{"formula": "Cu2ZnCdGa2S6", "sg": "P1", "case": "-2.4% biaxial strain in the (001) plane", "xc": "PBEsol", "hole effective mass (harmonic mean over directions) [m0]": 0.329, "elastic strain energy [meV atom⁻¹]": 11.15, "average in-plane normal stress (+ tensile, − compressive) [GPa]": -3.895}
{"formula": "Nb6Au7", "sg": "R-3m", "xc": "PBEsol", "ΔHf [eV per atom]": 0.07}
{"formula": "Pt4Pd4Ga", "sg": "I4/mmm", "xc": "PBEsol", "lowest optical phonon frequency at Γ (imaginary shown as negative) [cm-1]": 100.3}
{"formula": "BeCdSi2As4", "sg": "I-4", "xc": "LDA", "average electron effective mass [m0]": 0.24}
{"formula": "Cd6Se4TeS", "sg": "C222", "xc": "r²SCAN", "lattice constant a [Å]": 6.168, "unit-cell parameter b [Å]": 18.47, "lattice parameter c [Å]": 6.164, "ρ [g/cm3]": 5.438, "avg. NN distance rNN [Å]": 2.631}
{"formula": "Fe4Co3Ni", "sg": "Pmmm", "xc": "GAM", "N(E) within ~0.2 eV of EF [states/eV per atom]": 0.869, "spin polarization ratio near the Fermi energy [%]": -68.47, "largest on-site spin moment [μ_B]": 3.016}
{"formula": "Cs2NaIrCl6", "sg": "Fm-3m", "case": "on the lattice of Cs2AgIrCl6", "xc": "AM05", "theoretical lowest direct bandgap [eV]": 1.441}
{"formula": "ScHfGa", "sg": "P4/nmm", "xc": "r²SCAN", "N(E) within ~0.2 eV of EF [states/eV per atom]": 0.740}
{"formula": "KGdSeS", "sg": "P2/m", "xc": "HSE06", "incompressibility [GPa]": 40}
{"formula": "Sr2CaMgCl8", "sg": "Cmmm", "xc": "HSE06", "theoretical E_gap [eV]": 6.19}
{"formula": "Ti3V2Co3", "sg": "Immm", "xc": "MACE-MPA-0 (machine-learned potential)", "incompressibility [GPa]": 181}
{"formula": "NbRu2Al3", "sg": "P4/mmm", "xc": "MS-PBEl", "N(E) within ~0.2 eV of EF [states/eV per atom]": 0.689}